1. RhAl (Pm-3m), Cl trapped at a vacancy of Al: DFT-r2SCAN (remark: not checked against measurements; the small cell strains the interstitial, raising its energy) log₁₀ cv for 50% Cl trapping at 100 °C (cv in vacancies per host atom) -59.1, log₁₀ cv for 50% Cl trapping at 400 °C (cv in vacancies per host atom) -32.8, log₁₀ cv for 50% Cl trapping at 800 °C (cv in vacancies per host atom) -20.7
2. [Ni(C4H5O6)(H2O)4]⁺(aq), octahedral, triplet, ligand bound by 1 alcohol OH and 1 carboxyl O, protonated at alcohol O, carboxyl O and coordinated alcohol O; ligand, in any protonation state: L-tartrate: B3LYP-D4/C-PCM with no outer waters d(Ni–O_carboxyl) 2.037 Å, bond length from Ni to the ligand's alcohol OH 2.076 Å, shortest nickel–water bond length 2.077 Å, largest Ni–Ow bond distance 2.099 Å
3. reaction of adsorbed H2O with adsorbed O to give 2 adsorbed OH on Ru(0001): harmonic transition-state theory on rev-vdW-DF2 (remark: this method missed its lab check on barriers) log10 of the forward rate constant in s⁻¹ at 200 °C, per site at unit coverages 7.3, log10 of the forward rate constant in s⁻¹ at 300 °C, per site at unit coverages 8.0, log10 of the forward rate constant in s⁻¹ at 400 °C, per site at unit coverages 8.6, log10 kb (s⁻¹ per site, unit coverages) at 300 °C 10.3
4. gas-phase reaction Ni(Me-amd)2 → Ni(CH3NC(CH3)NCH2) + HMe-amd, HMe-amd: N,N'-dimethylacetamidine, Me-amd: N,N'-dimethylacetamidinate: PBE0-D3(BJ) (remark: not checked against measurements; a ground state's spin is unsure) reaction enthalpy at 298 K 267.4 kJ/mol, reaction entropy ΔS at T = 298 K and p = 1 bar 179 J/(mol K)
5. a-Al2O3 on a-InGaZnO4, Ga vacancy with added 2 H (charge -1; 2.0 Å into the amorphous InGaZnO4 from the interface; nearest its centre are H at 1.0 Å, H at 1.1 Å and O at 1.6 Å) in a stack: PBEsol on HSE06 geometries (remark: atoms' shifts narrowly missed their lab check; one small model of the interface; includes a wider rearrangement of the stack; a lower structure may be missing) change in initial-state O 1s binding energy caused by the defect at one atom 2.9 Å from its centre -0.46 eV, change in initial-state Ga 2p binding energy caused by the defect at one atom 3.0 Å from its centre 0.06 eV, change in initial-state Al 2p binding energy caused by the defect at one atom 3.1 Å from its centre 0.22 eV, change in initial-state Ga 2p binding energy caused by the defect at one atom 3.1 Å from its centre -0.32 eV, change in initial-state Zn 2p binding energy caused by the defect at one atom 3.2 Å from its centre -0.53 eV, change in initial-state In 3d binding energy caused by the defect at one atom 3.3 Å from its centre -0.35 eV
6. a 5-atom W cluster on monolayer 1T-HfS2, lowest flat-lying form: r2SCAN+rVV10 (remark: the flat form isn't level) d_min(W-W) in the cluster 2.29 Å, closest contact with a surface S atom 2.31 Å, net Bader charge of the cluster 1.83 e, net Hirshfeld spin moment of the cluster 1.7 Bohr magnetons, adhesion energy from a single-point free-cluster reference at the supported geometry (positive if bound) 8.26 eV
7. beta-N4Si3 (P63/m), Mn(Si) center, defect density 1e20 cm-3, -2 charge state, 5 unpaired spins, electron-phonon scattering not included: r2SCAN + T-matrix and Boltzmann transport (remark: this method missed its lab check on dopants that give free carriers; the defect's scattering is probably a little low; leaves out scattering by the defect's spin or reorientation; this method makes the pure crystal's conductivity far too high) average phonon-defect scattering rate at 2 THz due to force-constant changes only 1.3 ns⁻¹, average phonon-defect scattering rate at 3 THz due to force-constant changes only 18 ns⁻¹, average phonon-defect scattering rate at 4 THz due to force-constant changes only 35 ns⁻¹, average phonon-defect scattering rate at 6 THz due to force-constant changes only 250 ns⁻¹, average phonon-defect scattering rate at 8 THz due to force-constant changes only 190 ns⁻¹, average phonon-defect scattering rate at 12 THz due to force-constant changes only 140 ns⁻¹
8. α-quartz SiO2 (P3221), vacancy of Si next to interstitial H, charge -3, C1 symmetry: RPBE at r2SCAN's lattice (remark: may depend on the cell's size and k-points) H–O bond length at the defect 1.060 Å, H...O separation between the hydrogen of the defect and the closest acceptor it points towards 1.441 Å
9. isolated neutral Nb–Hg atom pair, most stable electronic state found, E = 0 for the dissociated atoms: scalar-relativistic LDA (remark: not checked against measurements) E_int at R = 0.35 Å 10946.6 eV, E_int at R = 0.4 Å 7529.0 eV, E_int at R = 0.45 Å 5256.9 eV, E_int at R = 0.5 Å 3742.9 eV, E_int at R = 0.6 Å 2046.6 eV, E_int at R = 0.7 Å 1193.4 eV
10. isolated neutral Tc–Cd atom pair, most stable electronic state found, E = 0 for the dissociated atoms: scalar-relativistic ωB97M-V (remark: not checked against measurements) E_int at R = 1.4 Å 42.84 eV, E_int at R = 1.5 Å 29.39 eV, E_int at R = 1.6 Å 20.05 eV, E_int at R = 1.8 Å 8.902 eV, E_int at R = 2 Å 3.788 eV, E_int at R = 2.2 Å 1.608 eV
11. a-In–Ga–Zn–O with cation ratio In:Ga:Zn = 1:3:6, O atom (bonded to 1 Ga and 2 Zn at 1.83 to 2.07 Å), defect-free, melt-quenched sample 4: r2SCAN with semicore states (remark: such values missed their lab check; a learned potential made the glass) NQCC C_Q for ¹⁷O -4.06 MHz
12. the gas-phase dissociative electron attachment e⁻ + SiBr(OMe) → Si(OMe)⁻ + Br: PBE0-D3(BJ)//ωB97X-D3(BJ) (remark: not checked against measurements) thermodynamic threshold (T = 0 K) 3.37 eV